First-principles data

r²SCAN+rVV10 predicts that the (100) surface plane of As$_{2}$Se$_{2}$S (space group C2/m, no. 12) has an ionisation energy of 5.40 eV.
r2SCAN predicts that Mn$_{3}$Pd$_{5}$Sn$_{2}$ (space group R$\bar{3}$m, no. 166) has a net spin moment of 0.00 Bohr magnetons per atom.
r2SCAN predicts that BeGeAsP (space group Cc, no. 9) has a bulk modulus of 84 GPa.
r²SCAN+rVV10 gives Hf$_{2}$(CN$_{2}$)N$_{2}$ (space group P$\bar{3}$m1, no. 164) a volume per atom of 12.2 Å^3/atom.